Simulation summary

Formula & Space group & System & Theory & Remark & ΔEf [eV] \\
\hline
HfZrMoRh & P4mm & neutral Mo-on-Rh antisite, 32-atom cell, from the pure elements & HSE06 hybrid DFT & doubtful: it includes the strain energy of another functional's geometry & 2.64 \\
WPt6Zn & P4/mmm & neutral Pt-on-Zn antisite, 32-atom cell, from the pure elements & HSE06 hybrid DFT & doubtful: it includes the strain energy of another functional's geometry & 1.91 \\
V6MnRu & Amm2 & neutral vanadium-on-ruthenium antisite defect, vs. pure elements, 32 atoms/cell & r2SCAN meta-GGA & - & 1.34 \\
CaCuW2O8 & P-1 & neutral missing oxygen atom (v_O) (site 3 of 4), vs. pure elements, 36 atoms/cell & HSE06 hybrid DFT & doubtful: it includes the strain energy of another functional's geometry & 3.92 \\
Cu3VS2Te2 & Cmm2 & neutral copper-on-sulfur antisite defect (Cu_S), vs. pure elements, 32 atoms/cell & SevenNet-0 (machine-learned potential) & - & 3.04 \\
SrBi2HfO6 & R3 & neutral oxygen interstitial (O_i), vs. pure elements, 30 atoms/cell & optPBE-vdW & doubtful: it includes the strain energy of another functional's geometry & 0.44 \\
Ba2ZnGa4Ge3 & P-4m2 & neutral Zn-on-Ge antisite (4-fold site), 30-atom cell, from the pure elements & MACE-MPA-0 (machine-learned potential) & - & -0.09 \\
TiTa6W5 & Immm & neutral titanium-on-tungsten antisite defect (Ti_W) (site 1 of 3), vs. pure elements, 24 atoms/cell & r²SCAN+SOC & - & 0.36 \\
Sr2Pd3AsP2 & Immm & neutral As interstitial, 32-atom cell, from the pure elements & DFT (PBEsol) & - & 1.89 \\
ordered Sn0.0625Ge0.0625Si0.875 & R3m & neutral missing silicon atom (v_Si) (site 14 of 14), vs. pure elements, 48 atoms/cell & DFT (PBEsol) & - & 1.12 \\
Ca2HfZrSb4 & P2/m & neutral Sb-on-Hf antisite, 32-atom cell, from the pure elements & PET-OMat-S (machine-learned potential) & - & 1.85 \\
Ti3TaC2N2 & R-3m & neutral Ti vacancy (next to 6 N), 32-atom cell, from the pure elements & r2SCAN meta-GGA & - & 3.88 \\
Hf5TaC2 & P3m1 & neutral oxygen interstitial (O_i), vs. pure elements, 32 atoms/cell & SevenNet-l3i5 (machine-learned potential) & - & -5.10 \\
ordered Ba0.5Ca0.5Au5 & Pmmm & neutral missing gold atom (v_Au) (site 2 of 5), vs. pure elements, 24 atoms/cell & PET-OMAD-S (machine-learned potential) & - & 0.90 \\
Al4CN2O & I-42m & neutral carbon-on-nitrogen antisite defect (C_N), vs. pure elements, 40 atoms/cell & DFT (PBEsol) & - & 4.46 \\
Hf2RhAl3 & R-3m & neutral aluminum-on-rhodium antisite defect (Al_Rh), vs. pure elements, 24 atoms/cell & HSE06 hybrid DFT & doubtful: it includes the strain energy of another functional's geometry & 1.69 \\
TiNbMo14 & Cmmm & neutral niobium-on-molybdenum antisite defect (Nb_Mo) (site 3 of 6), vs. pure elements, 32 atoms/cell & DFT (PBEsol) & - & 0.02 \\
Co4Ni3 & P6_3/m & neutral nickel-on-cobalt antisite defect (Ni_Co) (next to 7 Co and 5 Ni), Ni-rich limit, 28-atom supercell & DFT (PBEsol) & - & 0.02 \\
Ga5AlAs2Sb4 & Cm & neutral missing arsenic atom (v_As) (next to 4 Ga), vs. pure elements, 36 atoms/cell & DFT (PBEsol) & doubtful: a label or description may not fit the structure that was computed & 2.36 \\
RaThN2 & P6_3/mmc & neutral missing thorium atom (v_Th), vs. pure elements, 32 atoms/cell & DFT (PBEsol) & - & 9.75 \\
vacancy-ordered double perovskite cesium hexachlorozirconate & - & neutral missing cesium atom (v_Cs), vs. pure elements, 36 atoms/cell & MACE-MPA-0 (machine-learned potential) & - & 3.79 \\
Cr5Te6Se2 & C2/m & neutral missing selenium atom (v_Se), vs. pure elements, 26 atoms/cell & r2SCAN meta-GGA & - & 2.20 \\
ordered NbGa1.5Al1.5 & P-4m2 & neutral gallium-on-aluminum antisite defect (Ga_Al) (next to 4 Al, 4 Ga and 4 Nb), vs. pure elements, 32 atoms/cell & DFT (PBEsol) & - & 0.16 \\
monoclinic V6C5 & C2/m & neutral nitrogen interstitial (N_i), V-rich limit, 33-atom supercell & r²SCAN+rVV10 & - & -0.49 \\
Sc2Ni12P7 & P-6 & neutral missing scandium atom (v_Sc) (18-fold site), vs. pure elements, 42 atoms/cell & HSE06 hybrid DFT & doubtful: it includes the strain energy of another functional's geometry & 4.31 \\
Hf3Zr4CN6 & P1 & neutral missing hafnium atom (v_Hf) (site 1 of 3), vs. pure elements, 28 atoms/cell & r2SCAN meta-GGA & - & 2.33 \\
ScPd14Zn & P4/mmm & neutral missing palladium atom (v_Pd) (site 2 of 5), vs. pure elements, 32 atoms/cell & r2SCAN meta-GGA & - & 1.04 \\
Rh2Zn4GeSi & P-6m2 & neutral Rh vacancy (next to 3 Ge and 8 Zn), 32-atom cell, from the pure elements & r²SCAN+SOC & - & 2.22 \\
GeSi8C & Imm2 & neutral germanium interstitial (Ge_i), vs. pure elements, 50 atoms/cell & PET-OMAD-S (machine-learned potential) & - & -0.23 \\
MnPt8 & I4/mmm & neutral carbon interstitial (C_i), Mn-rich limit, 27-atom supercell & SevenNet-0 (machine-learned potential) & - & 1.60 \\
MgHg3S3Se & R3m & neutral magnesium-on-mercury antisite defect (Mg_Hg) (next to 3 S and 1 Se), vs. pure elements, 32 atoms/cell & DFT (PBEsol) & - & -2.26 \\
Cd2Sn3ZnO6 & Cm & neutral missing cadmium atom (v_Cd) (4-fold site), vs. pure elements, 24 atoms/cell & r²SCAN+D3(BJ) & - & 2.24 \\